Computed values

When triclinic Y$_{2}$Pd$_{3}$Pt$_{3}$Si (P1) is calculated with PBEsol+DMFT, the largest screened d-shell local moment in the paramagnetic phase is 0.017 Bohr magnetons, the largest instantaneous d-shell moment m$_{inst}$ is 0.720 Bohr magnetons and the quasiparticle mass renormalisation is 1.004.
When tetragonal BaGa$_{2}$Ge$_{2}$(1 0 0) (I4/mmm) (t$_{film}$ = 17.8 Å) is calculated with GGA-PBEsol, the surface formation energy is 0.62 J m⁻².
We ran HSE on the (110) surface of Hf2NbGa (P4/mmm) (7.3 Å film) and found that its work function Φ is 4.45 eV.
We ran PBEsol+DMFT on rhombohedral Ag$_{2}$NiO$_{2}$ (R$\bar{3}$m) (remark: doubtful: the run may have ended in a false, metastable or unconverged electronic or spin state) and found that its largest screened d-shell local moment in the paramagnetic phase is 0.932 Bohr magnetons and its largest instantaneous d-shell moment m$_{inst}$ is 1.456 Bohr magnetons.
We ran GGA-PBEsol on the (100) surface of CoGaGe (P4/nmm) (9.8 Å film) and found that its net magnetic moment μ is 0.00 μB per atom.
When PbSn4Se5 (C2/m) is calculated with MACE-MPA-0 (machine-learned potential), the arithmetic mean of the Voigt and Reuss shear moduli is 20.05 GPa, the Young's modulus (Voigt–Reuss–Hill average) is 52.51 GPa, the Poisson's ratio (Voigt–Reuss–Hill average) is 0.310, the longitudinal wave speed c$_{L}$ in a polycrystal is 3.383 km s⁻¹, the polycrystalline transverse sound velocity is 1.777 km s⁻¹ and the elastic Debye temperature θ$_{D}$ is 194.4 K.
When KNi2Te2 (Fmmm) is calculated with r²SCAN, the unit-cell edge length a is 5.764 Å, the b is 5.765 Å, the lattice constant c is 14.40 Å, the calculated density is 5.714 g/cc, the average nearest-neighbor distance ⟨d$_{NN}$⟩ is 2.728 Å and the Te–neighbour distance averaged over the 4 closest atoms is 2.514 Å.
When a film with its surfaces parallel to the (110) planes of Au$_{3}$Sn$_{2}$Sb (thickness t ≈ 13 Å (ordered-cell indices), Si substitution at the outermost Sn sites) is calculated with HSE, the work function Φ is 4.89 eV.